Calculated properties

formula; space group; functional; result
monoclinic Ba2PuNbO6; No. 12; DFT-r2SCAN; magnetic moment 0.5 μB/atom
orthorhombic Hf3Al5; No. 47; DFT-r2SCAN; incompressibility 114 GPa
orthorhombic La3Cu4Ga4; No. 71; DFT-r2SCAN; "4s orbital population per Ga atom (occupied states) 1.2; occupied Ga 4s band centre relative to EF -6.29 eV; 4p orbital population per Ga atom (occupied states) 2.5; occupied Ga 4p band centre relative to EF -1.99 eV"
Y3GeS2; P-3m1; DFT-r2SCAN; "elastic tensor component C11 148 GPa; elastic tensor component C12 41.5 GPa; elastic tensor component C13 53.4 GPa; elastic tensor component C33 128 GPa; elastic tensor component C44 66.6 GPa; elastic tensor component C14 16.5 GPa"
Ag2ScTi2S6; P-31m; DFT-r2SCAN; average on-site plus induced spin moment μs per Ti 0.41 μ_B
TlMnBr6; C2/m; r²SCAN+U+rVV10; "me* at 8° from [101] 1.6 m_0; effective electron mass in the b direction 4.0 m_0; me* at 7° from [10−1] 14 m_0"
monoclinic Sn2OBr2; No. 12; r²SCAN+rVV10; atomic volume 27 Å³/atom
orthorhombic YCo2Al3; No. 63; DFT-r2SCAN; "mean Bader charge on yttrium atoms 1.58 e; mean Bader charge on cobalt atoms -2.63 e; mean Bader charge on aluminum atoms 1.22 e"